First-principles data

With G0W0 from r2SCAN, we obtain for KLiO₅Si₂ (P2₁, #4) a calculated E_g,dir − E_g (G0W0, no excitonic effects) of 0.09 eV.
With G0W0 from r2SCAN, we obtain for calcium pyrovanadate (P1̄, #2) a calculated E_g,dir − E_g (G0W0, no excitonic effects) of 0.04 eV.
Calculations on Al4SiC4 (P63mc) with G0W0 from r2SCAN yield a calculated E_g,dir − E_g (G0W0, no excitonic effects) of 0.71 eV.
With G0W0 from r2SCAN, we obtain for the rubidium zinc chloride RbZnCl₃ (Cmc2₁, #36) a calculated E_g,dir − E_g (G0W0, no excitonic effects) of 0.00 eV.
With G0W0 from r2SCAN, we obtain for double perovskite Ba2MgWO6 (Fm-3m) a calculated E_g,dir − E_g (G0W0, no excitonic effects) of 0.06 eV.
Calculations on mercury(II) molybdate (C2/c, #15) with G0W0 from r2SCAN yield a calculated E_g,dir − E_g (G0W0, no excitonic effects) of 0.22 eV.
With G0W0 from r2SCAN, we obtain for beta-calcium metasilicate (P1̄, #2) a calculated E_g,dir − E_g (G0W0, no excitonic effects) of 0.18 eV.
With G0W0 from r2SCAN, we obtain for the barium tin sulfide BaSn₃S₄ (Pm, #6) a calculated E_g,dir − E_g (G0W0, no excitonic effects) of 0.00 eV.